Calculated properties

Within r2SCAN on HSE06 geometries, the vacancy-H pair (V$_{As}$–H$_{i}$) in GaAs (charge -1, spin 1/2, about C1 symmetry, nucleus: Ga with 3 As at 2.48 to 2.50 Å and 1 H at 2.56 Å, with the most spin) (remark: this charge is never the stable one) is found to have an atomic spin population (Voronoi partitioning) of 0.349 electrons. A vacancy of Ge next to a vacancy of Si in zinc-blende SiGe in F-43m (an ordered alloy, charge -1, spin 1/2, about C1 symmetry, nucleus: Ge with 3 Si at 2.39 to 2.41 Å, with the most spin) was studied in DD-PBE0 on HSE06 geometries (remark: the ground state is unsure; sensitive to the k-mesh), where its atomic spin population (Voronoi partitioning) equals 0.217 electrons. Within HSE06, a Ge substitutional on Si (Ge$_{Si}$) in α-quartz SiO$_{2}$ in P3$_{2}$21, No. 154 (charge -1, spin 1/2, about C1 symmetry, nucleus: Si with 4 O at 1.60 to 1.64 Å, 2.97 Å from the atom with the most spin) (remark: a lower, rearranged state exists) is found to have an atomic spin population (Voronoi partitioning) of 0.003 electrons, a s-orbital spin population in the atom's PAW sphere of -0.001 electrons and a PAW-sphere p spin population of the atom of -0.002 electrons. S on Si's site next to a vacancy of Si in diamond cubic Si in Fd-3m (charge +1, spin 1/2, about Cs symmetry, nucleus: Si with 4 Si at 2.35 to 2.36 Å, 5.92 Å from the atom with the most spin, mean of 2 alike) was studied in r2SCAN on HSE06 geometries, where its atomic spin population (Voronoi partitioning) equals 0.016 electrons. C on O's site next to N on O's site in alpha-Al2O3 in R-3c (charge 0, spin 1/2, about C1 symmetry, nucleus: Al with 5 O at 1.84 to 2.01 Å and 1 N at 1.92 Å, 2.81 Å from the atom with the most spin) was studied in DD-PBE0 on HSE06 geometries, where its atomic spin population (Voronoi partitioning) equals 0.017 electrons. Within r2SCAN on HSE06 geometries, a C substitutional on O (C$_{O}$) in HfZrO$_{4}$ in Pc, No. 7 (polar orthorhombic phase, Hf and Zr in alternate (001) planes, charge +3, spin 1/2, on the O site with 2 Hf and 2 Zr at a mean 2.19 Å, about C1 symmetry, nucleus: Hf with 7 O at 2.03 to 2.25 Å, 3.2 Å from the atom with the most spin) is found to have an atomic spin population (Voronoi partitioning) of 0.012 electrons. Within r2SCAN on HSE06 geometries, Si on Hf's site next to a vacancy of Hf in monoclinic HfO2 in P21/c (charge -3, spin 1/2, about C1 symmetry, nucleus: Hf with 7 O at 2.03 to 2.23 Å, 2.11 Å from the atom with the most spin) is found to have an atomic spin population (Voronoi partitioning) of -0.015 electrons. The N-vacancy pair (N$_{C}$–V$_{Si}$) in 4H-SiC (4H polytype, charge -1, spin 1, on the hexagonal site of C and the quasi-cubic site of Si, about Cs symmetry, nucleus: Si with 4 C at 1.82 to 1.90 Å, 1.82 Å from the atom with the most spin, mean of 2 alike, the higher in isotropic coupling's size of 2 such) was studied in DD-PBE0 on HSE06 geometries, where its atomic spin population (Voronoi partitioning) equals 0.007 electrons. Within PBEsol on HSE06 geometries, a Cu substitutional on Si (Cu$_{Si}$) in sinoite (Si$_{2}$N$_{2}$O) (charge 0, spin 3/2, about C1 symmetry, nucleus: Si with 1 O at 1.61 Å and 3 N at 1.70 to 1.75 Å, 3.11 Å from the atom with the most spin) is found to have an atomic spin population (Voronoi partitioning) of 0.011 electrons. Within DD-PBE0 on HSE06 geometries, a vacancy of P in zinc-blende GaP in F-43m (charge -2, spin 1/2, about C2 symmetry, nucleus: P with 4 Ga at 2.34 to 2.39 Å, 4.49 Å from the atom with the most spin, mean of 2 alike) (remark: this charge is never the stable one) is found to have an atomic spin population (Voronoi partitioning) of 0.026 electrons. The F-vacancy pair (F$_{O}$–V$_{O}$) in baddeleyite (ZrO$_{2}$) (charge 0, spin 1/2, on the O site with 4 Zr at a mean 2.21 Å and the O site with 3 Zr at a mean 2.09 Å, about C1 symmetry, nucleus: Zr with 7 O at 2.04 to 2.29 Å, 5.81 Å from the atom with the most spin) was studied in PBEsol on HSE06 geometries, where its atomic spin population (Voronoi partitioning) equals 0.013 electrons. B on Si's site in HfSiO4 in I41/amd (charge 0, spin 1/2, about Cs symmetry, nucleus: Hf with 8 O at 2.11 to 2.33 Å, 3.94 Å from the atom with the most spin) was studied in HSE06, where its atomic spin population (Voronoi partitioning) equals 0.000 electrons. Within r2SCAN on HSE06 geometries, P on Si's site in β-Si3N4 in P63/m (charge -2, spin 1/2, about C1 symmetry, nucleus: P with 2 N at 1.73 to 1.76 Å, part of the defect and with the most spin) (remark: this charge is never the stable one) is found to have an atomic spin population (Voronoi partitioning) of 0.562 electrons. A Ga-on-N antisite defect (Ga$_{N}$) in GaN (charge +3, spin 1/2, about Cs symmetry, nucleus: Ga with 4 N at 1.92 to 1.96 Å, 4.63 Å from the atom with the most spin, mean of 2 alike) was studied in PBEsol on HSE06 geometries (remark: this charge is never the stable one), where its atomic spin population (Voronoi partitioning) equals 0.009 electrons. Substitutional O (O$_{C}$) in C in Fd$\bar{3}$m, No. 227 (charge +1, spin 1/2, about C3v symmetry, nucleus: C with 4 C at 1.48 to 1.54 Å, 1.48 Å from the atom with the most spin, mean of 3 alike) was studied in r2SCAN on HSE06 geometries, where its atomic spin population (Voronoi partitioning) equals -0.007 electrons. Within PBEsol on HSE06 geometries, the F-H pair (F$_{i}$–H$_{i}$) in InGaZnO$_{4}$ in P2/m, No. 10 (Ga and Zn ordered in rows, charge +1, spin 1/2, about C1 symmetry, nucleus: F with 2 Zn at 1.96 to 1.99 Å, 1 Ga at 2.02 Å and 1 H at 2.08 Å, part of the defect, 4.31 Å from the atom with the most spin) (remark: a lower, rearranged state exists) is found to have an atomic spin population (Voronoi partitioning) of 0.017 electrons.